Calculations on the ligand transfer F* + NbCl5 → Cl* + NbFCl4, which hands Cl to a top Si atom (originally bonded to 3 O and 1 F) on amorphous SiO2 with 4.1 F/nm² (surface unit cell of 1.45 nm²) with RPBE//r2SCAN+rVV10 (remark: not checked against measurements; one patch of a glass that a learned potential made; the surface is metastable, as it has a lower form) yield an initial-state adsorption energy E_ads (negative values indicate binding) of 0.43 eV, a net reaction energy including product desorption, relative to the separated reactants of 0.26 eV, an energy change from the separated reactants to the products as adsorbed, desorption not included of 0.63 eV and a desorption energy of the volatile product of -0.37 eV. Calculations on a surface Ir atom (bonded to 9 Ir, and to I of the adsorbate; 0.1 Å above the adsorbate-free surface's top heavy atom) beside intact adsorbed HI on uncovered (111) face of iridium (coverage 0.98 × 10¹⁴ cm⁻²) with RPBE ΔSCF on r2SCAN+rVV10 geometries (remark: its lab check passed, but had no case like this; at best metastable, as a reacted form is lower) yield an Ir 4f7/2 binding energy (referenced to the Fermi level, calibrated to one measured line) of 60.57 eV and a XPS chemical shift of Ir 4f7/2 from the substrate component of -0.24 eV. With DD-r2SCAN, we obtain for the Be_Ga–Vac_As complex in zinc-blende gallium arsenide (total magnetic moment 0 μB for q = +2 and 1 μB for q = +1) (remark: one charge is never the lowest (negative U); other motions may carry the capture; such barriers missed their lab check, and real ones can be far lower) an activation barrier for capture of an electron at charge +2, Marcus model of 0.13 eV. Calculations on the Ca_Zr–Ta_Zr complex in baddeleyite (zirconia) (charge -2, spin 1/2, about C1 symmetry, nucleus: Zr with 7 O at 2.07 to 2.27 Å, 3.46 Å from the atom with the most spin) with DD-PBE0 on HSE06 geometries (remark: not checked against measurements) yield a quadrupole interaction constant eQV_zz/h for zirconium-91 of -19.5 MHz. With rev-vdW-DF2, we obtain for Rh(cyclo[CCHCHCHCH])(CH2CHCHCH2)/Rh(100) (remark: an adsorbate's ring lies on the surface, and has nearly left its metal) a minimum Rh-Rh bond length between adsorbate and surface of 2.54 Å, a shortest adsorbate-to-substrate C–Rh bond distance of 2.06 Å, a longest intra-adsorbate C-C bond length of 1.49 Å and a d_max(Rh-C) within the adsorbate of 2.16 Å. Calculations on the N_O–Si_La complex in hexagonal lanthanum oxide (P-3m1) (charge +1, spin 1/2, on the O site with 6 La at a mean 2.73 Å, about Cs symmetry, nucleus: O with 4 La at 2.35 to 2.49 Å, 4.73 Å from the atom with the most spin) with DFT-HSE06 (remark: this charge is never the stable one) yield an isotropic ¹⁷O HFCC of -9.19 MHz, a ¹⁷O dipolar hyperfine coupling T (A∥ = a_iso + 2T) of -3.14 MHz, an eQV_zz/h at the ¹⁷O nucleus of -0.75 MHz, an electric field gradient asymmetry parameter of 0.73, a net spin within the atom's Voronoi cell of 0.019 electrons and a s-projected spin magnetization within the atom's PAW sphere of 0.001 electrons. With optB88-vdW//rev-vdW-DF2, we obtain for the reaction H2* → 2 H* on Al-terminated Al3Ta(110) precovered with 6.5 I per nm² (1.4 nm² cell) (remark: the same calculation in rev-vdW-DF2 missed its lab check on clean surfaces' barriers; the layer has a lower arrangement that the search missed; the layer rearranges into a higher form than its reference, and a lower one may exist; the saddle is mainly another motion than the bond's breaking) an intrinsic activation energy of the surface step, from the adsorbed reactant of 0.82 eV and a transition-state energy relative to the gas-phase reactant of 0.75 eV. Calculations on an O atom (bonded to 4 Zn; 3.28 Å from the defect) at interstitial H (charge -1; as a hydroxyl; nearest metals Zn at 2.0 Å, Zn at 2.3 Å, Zn at 2.5 Å, Zn at 2.5 Å and Zn at 2.8 Å) in amorphous indium-zinc oxide (1:5 In:Zn) with LAK on r2SCAN geometries (remark: such values missed their lab check; a learned potential made the glass; it may ionize in a larger cell; metals trap two of the electrons, and in HSE06 such forms are almost never as stable as charge +1) yield an electric quadrupole coupling constant C_Q of the O-17 nucleus of 2.76 MHz. With RPBE at r2SCAN's lattice, we obtain for the B_Si–P_Si complex in beta-silicon nitride (charge +1, C1 symmetry, local vibrational mode: the 2nd highest of 2 found about its light atoms, in a phonon gap) (remark: its lab check passed, but had no case like this; the defect has a further local mode, which wasn't calculated; may lie within the host's longitudinal optical band) a harmonic vibrational frequency (84-site supercell, single k-point) of 770 cm-1. With DFT-HSE06, we obtain for C on N's site next to Hf on Al's site in wurtzite AlN (P63mc) (in its lowest form at each charge) (remark: not checked against measurements) a ΔEf (q = 0) at a hydrostatic volume change ΔV/V0 = -1.5% of 223 meV, a ΔEf (q = 0) at a hydrostatic volume change ΔV/V0 = +1.5% of -217 meV, a formation energy at -2% (001) biaxial strain relative to the unstrained crystal, q = 0 of 640 meV, a formation energy at +2% (001) biaxial strain relative to the unstrained crystal, q = 0 of -612 meV, a change in defect formation energy at -1% strain under uniaxial stress along [100] for charge state 0, most favorable orientation of 110 meV and a change in defect formation energy at +1% strain under uniaxial stress along [100] for charge state 0, most favorable orientation of -112 meV. With HSE06-D3(BJ)//r2SCAN+rVV10, we obtain for the reaction F* + H* → HF(g) (recombinative desorption) at facing atoms of two dimer rows (Si-F and Si-H) on Si(001) 2x1 (rest of the surface covered with H) (2.36 nm² surface cell) (remark: its k-points omit Γ, so the gap may be too wide) a theoretical thin-slab band gap with surface states for the starting surface of 2.39 eV, a highest occupied orbital energy E_HOMO of the unreacted slab (vacuum level at zero) of -5.73 eV, a lowest unoccupied energy level of the starting slab with respect to vacuum of -3.33 eV, a theoretical band gap Eg of the thin slab with surface states at the transition-state geometry of 1.21 eV, a theoretical thin-slab band gap including surface states after the reaction and removal of any gaseous product of 1.56 eV and an E_HOMO − E_vac of the slab after the reaction step with any gaseous product removed of -5.31 eV. Calculations on an O atom (bonded to 4 Zn; 2.79 Å from the defect) at interstitial H (charge -1; as H on metal; nearest metals Zn at 1.7 Å, Zn at 1.7 Å, Zn at 2.2 Å, Zn at 2.8 Å and Zn at 3.4 Å) in amorphous Ga-Zn oxide (Ga:Zn = 1:5) with LAK on r2SCAN geometries (remark: such values missed their lab check; a learned potential made the glass; usually not the lowest form at this charge) yield an electric quadrupole coupling constant C_Q of the O-17 nucleus of -1.80 MHz. With DFT-r2SCAN, we obtain for an O atom (bonded to 3 In and 1 Zn at 1.97 to 2.33 Å) in amorphous indium-zinc oxide (2:1 In:Zn) (quenched structure 7, no defects) (remark: such values missed their lab check; a learned potential made the glass) an electric quadrupole coupling constant C_Q of the O-17 nucleus of 1.02 MHz and a quadrupolar asymmetry parameter ηQ of 0.72. With transition-state theory on HSE06-D3(BJ) on r2SCAN+rVV10 geometries, we obtain for one chlorine atom on free-standing single-layer hexagonal BN containing a single nitrogen vacancy (the two faces of the relaxed defect are inequivalent, one labelled upper) (remark: not checked against measurements; the atom probably desorbs more easily than it passes; assumes that the spin changes freely; rough, by a factor of ten or more; no tunnelling) a log₁₀ of the TST rate in s⁻¹ for crossing the sheet, starting where a guest arriving from above lands, 25 °C of -77.9 and a log₁₀ of the TST rate in s⁻¹ for crossing the sheet, starting where a guest arriving from above lands, 400 °C of -27.8. With binary-encounter-Bethe (BEB) theory on G0W0 levels//ωB97X-D3(BJ), we obtain for gaseous SbH2(NEtMe) (name: (ethylmethylamido)dihydridoantimony) (remark: not checked against measurements) a Maxwellian electron-impact ionization rate coefficient at Te = 2 eV of 6.5e-16 m³/s, a Maxwellian electron-impact ionization rate coefficient at Te = 3 eV of 4.6e-15 m³/s, a Maxwellian electron-impact ionization rate coefficient at Te = 5 eV of 2.7e-14 m³/s and a Maxwellian electron-impact ionization rate coefficient at Te = 10 eV of 1.3e-13 m³/s. With harmonic transition-state theory on rev-vdW-DF2, we obtain for MoO2Cl2* dissociation into MoO2Cl* and Cl* on the Si-terminated (112) surface of tetragonal MoSi2 with 5.6 preadsorbed I atoms per nm² (1.24 nm² surface supercell) (remark: this method missed its lab check on clean surfaces' barriers; the surface itself rearranges; the layer rearranges into a higher form than its reference, and a lower one may exist; the search may have missed a lower arrangement of the layer; only an estimate, as no saddle converged; may be too fast, as any rise to the separated fragments isn't counted; further bonds break past the saddle) a log10(k1/s⁻¹), forward step, T = 200 °C of 7.7, a log10(k1/s⁻¹), forward step, T = 300 °C of 8.6, a log10(k1/s⁻¹), forward step, T = 400 °C of 9.2 and a log10 of the unblocked reaction probability per gas-surface encounter at 300 °C (no blocking by the layer) of 0.0. With binary-encounter-Bethe (BEB) theory on Hartree-Fock orbitals with an ωB97M-V threshold, we obtain for gaseous AlCl2(iPr-amd) (name: dichloro(N,N'-diisopropylacetamidinato)aluminium) (remark: not checked against measurements) a Maxwellian electron-impact ionization rate coefficient at Te = 2 eV of 5.8e-16 m³/s, a Maxwellian electron-impact ionization rate coefficient at Te = 3 eV of 5e-15 m³/s, a Maxwellian electron-impact ionization rate coefficient at Te = 5 eV of 3.6e-14 m³/s and a Maxwellian electron-impact ionization rate coefficient at Te = 10 eV of 2e-13 m³/s. With optB88-vdW//rev-vdW-DF2, we obtain for the reaction AlCl2* → AlCl* + Cl* on Al-terminated Ni2Al3(10-11) (remark: this method puts whole depositions too far uphill) an energy of reaction with all species adsorbed separately of -0.46 eV. Calculations on CH2C(CH)N* → CH2CCH* + N* on Al/Cu-terminated θ-CuAl2(101) with RPBE//rev-vdW-DF2 (remark: not checked against measurements; the surface itself rearranges) yield an energy of reaction with all species adsorbed separately of -0.10 eV. Calculations on the 14 non-hydroxyl O atoms (those within 4 Å of the defect) at interstitial H (charge -1; as a hydroxyl; nearest metals In at 2.7 Å, In at 2.9 Å, Ga at 3.1 Å, Ga at 3.2 Å and In at 3.2 Å) in amorphous In-Ga-Zn-O (In:Ga:Zn = 1:2:1) with DFT-r2SCAN (remark: not checked against measurements; a learned potential made the glass; metals trap two of the electrons, and in HSE06 such forms are almost never as stable as charge +1; includes a lasting rearrangement of the glass; without the cell's charged background, about 0.2 eV higher per unit of positive charge) yield a mean O 1s ΔBE (initial state, same atoms, defective minus defect-free) of -0.21 eV. Calculations on Pd_Ta in Ta (tantalum) (Im-3m) with RPBE on r2SCAN geometries (remark: not checked against measurements) yield a dissolution energy of Pd, referenced to bulk Pd of -0.73 eV. With DFT-r2SCAN, we obtain for an Ir atom inserted into amorphous Na2Si2O5 (in charge state +2, mean value across supercells) (remark: a learned potential made the glass) a Bader charge of Ir in the initial state of the migration of 0.94 e, a N↑ − N↓ in the initial state of migration of 1 μ_B, a distance from Ir to its nearest atom at the start of migration of 1.98 Å and an elastic strain energy of the glass network at the start of migration of 4.34 eV. Calculations on the reaction Hf(NH3)Cp2* → Hf(NH2)Cp2* + H* on Hf/N-terminated HfN(100) with r2SCAN+rVV10//rev-vdW-DF2 (remark: this method puts whole depositions too far uphill) yield an energy of reaction with all species adsorbed separately of -1.31 eV. With RPBE//r2SCAN+rVV10, we obtain for the ligand transfer F* + BCl3 → Cl* + BFCl2, which hands Cl to a top Hf atom (originally bonded to 6 F) on amorphous HfOF2 (1.39 nm² cell) (remark: r2SCAN+rVV10 missed its lab check on barriers; a lower path may exist; a more strongly bound state lies off this path; one site of one small amorphous model; the barrier may be largely the molecule's release from another site) an overall barrier including desorption (largest rise from any state to a later one) of 0.64 eV.